First-principles data

PBEsol gives Ga2InScO6 (space group R3) (+2.4% biaxial strain in (0001), no Poisson relaxation) an average of the two in-plane principal stresses (tension taken as positive) of 10.39 GPa.

r²SCAN predicts that titanium monoarsenide (space group P63/mmc) has a net spin moment of 0.25 μB/atom.

PBE+D3(BJ) predicts that BiSbS3 (space group R3m) has an arithmetic mean of the Voigt and Reuss shear moduli of 24.57 GPa, a Young's modulus (Voigt–Reuss–Hill average) of 60.55 GPa, a c11 of 97.31 GPa, a c12 of 27.50 GPa and a c13 of 20.86 GPa.

r²SCAN predicts that VCl (space group Fm-3m) (remark: not the ground state) has a DOS within ~0.2 eV of E_F of 0.843 states/eV per atom, an average v_F of 3.927 10⁵ m/s, a spin polarisation in the vicinity of the Fermi level of 78.07 %, a c12 of 22.72 GPa, a c44 of -0.10 GPa and a largest single-site spin moment (m_max) of 3.207 Bohr magnetons.

PBEsol predicts that Zn2Co3Fe3C2 (space group P4mm) has a net spin moment of 0.52 μB/atom.

SevenNet-0 (machine-learned potential) gives NbZr2O6 (space group P-3m1) (remark: without LO-TO splitting) a highest optical phonon frequency at Γ of 467 cm⁻¹.

PBEsol gives HfAl2CaO6 (space group Imm2) (under uniaxial strain of -1.2% in the [100] direction) a V/N of 9.8 Å³/atom.

PBEsol gives HfLi8O6 (space group R-3) (biaxial ε_∥ = -1.5%, (0001) plane) a strain perpendicular to the (0001) plane of 0.915 %.